1. Ca4ZnAg [I422]: HSE06 (remark: doubtful: the cell and its end members may not have kept one structure) ΔH_mix relative to Ca₂Ag (I4/mcm) and Ca₂Zn (I4/mcm) 3.154 meV/atom
2. Ca₈Zn₃Ag [P422]: PET-OMat-S (machine-learned potential) (remark: doubtful: the cell and its end members may not have kept one structure) ΔH_mix relative to Ca₂Ag (I4/mcm) and Ca₂Zn (I4/mcm) 4.67 meV/atom